Calculated properties

Formula	Space group	Method	Remark	Heat of formation [eV/atom]
Ta3NbRu12	Im-3m	optB88-vdW	doubtful: it includes the strain energy of another functional's geometry	-0.19
monoclinic VCsP2S7	#5	TM	doubtful: it includes the strain energy of another functional's geometry	-0.72